DFT results

formula, system, theory, remark, distance from N to its nearest bonded C neighbour [Å], longest N–C bond length [Å], bond length d(N-W) [Å], N–Hf(surf) bond length [Å], vertical offset Δz from the highest non-H atom of the pre-adsorption surface [Å]
hydroxylated (-111) face of monoclinic-phase HfO2 bearing 2.3 terminal and 2.3 bridging OH groups per square nanometer, "N atom (in C10H24N3W; bonded to 2 C and W, and to Hf of the surface) of the adsorbed product of the step O-H* + W(NtBu)2(NMe2)2 → O-W(NtBu)2(NMe2)* + HNMe2, coverage 0.76 per nm²", r2SCAN+rVV10, the product may have lower forms, 1.47, 1.49, 2.08, 2.49, 0.7